Computed values

| Crystal | Space group | Theory | Reflectance at 450 nm [%] | Reflectance at 550 nm [%] | Reflectance at 633 nm [%] | Reflectance at 650 nm [%] |
|---|---|---|---|---|---|---|
| Cu3Sn4O12 | Im-3 | r2SCAN meta-GGA | 18 | 21 | 27 | 27 |
| La2Pt4GaAl | P-3m1 | r2SCAN meta-GGA | 44 | 41 | 52 | 54 |
| In₂Cu₂PdNiTi₂ | P-4m2 | r2SCAN meta-GGA | 41 | 43 | 41 | 42 |
| chromium silicide Cr₃Si₄ | I4/mmm | r2SCAN meta-GGA | 43 | 43 | 43 | 44 |
| tantalum molybdenum gallium carbide Ta₃MoGa₂C₂ | P3m1 | r2SCAN meta-GGA | 47 | 46 | 47 | 48 |
| Sr-Zn-In compound Sr₂Zn₂In | Cmmm | r2SCAN meta-GGA | 54 | 49 | 59 | 61 |
| barium platinum phosphide BaPtP | P2₁/c | r²SCAN+rVV10 | 35 | 40 | 46 | 46 |
| AgZn | I41/amd | r2SCAN meta-GGA | 66 | 76 | 80 | 80 |
| La2Ir2Pt2P3 | I-4m2 | r2SCAN meta-GGA | 44 | 38 | 44 | 45 |
| Zr-In compound Zr₇In₃ | C2/m | r2SCAN meta-GGA | 51 | 56 | 56 | 56 |
| Cu-Ag-Zn compound CuAg₃Zn₁₂ | P4/mmm | r2SCAN meta-GGA | 78 | 79 | 79 | 79 |
| Pd-Au-Sn compound Pd₁₅AuSn₄ | P4/mmm | r2SCAN meta-GGA | 60 | 65 | 64 | 64 |
| RhTi3Te6 | R-3 | r2SCAN meta-GGA | 40 | 42 | 44 | 44 |
| VCoRhZn | F-43m | r2SCAN meta-GGA | 62 | 64 | 62 | 61 |
| LaSrTeSe | R3m | r²SCAN+rVV10 | 16 | 12 | 13 | 14 |
| Ti4InGaC2 | P-6m2 | r2SCAN meta-GGA | 45 | 52 | 51 | 50 |
| Gd-Ru-Ga compound GdRuGa₃ | Pm-3m | r2SCAN meta-GGA | 50 | 54 | 52 | 53 |
| barium silver tin antimonide Ba₂Ag₄Sn₃Sb | P-4m2 | r2SCAN meta-GGA | 46 | 36 | 49 | 52 |
| Ti-Rh-Au compound TiRhAu | Cmcm | r2SCAN meta-GGA | 54 | 56 | 57 | 58 |
| Sr4LaTe5 | I4/mmm | r²SCAN+rVV10 | 23 | 17 | 15 | 14 |
| Hf-Ta-Rh compound Hf₂Ta₂Rh | I4/mmm | r2SCAN meta-GGA | 54 | 53 | 56 | 57 |
| Li-Sr compound Li₂Sr₃ | P4₂/mnm | r2SCAN meta-GGA | 73 | 81 | 83 | 84 |
| SnCdAsP | R3m | r²SCAN+rVV10 | 35 | 33 | 35 | 35 |
| LaCa₂SiN | P4/mmm | r2SCAN meta-GGA | 38 | 36 | 35 | 35 |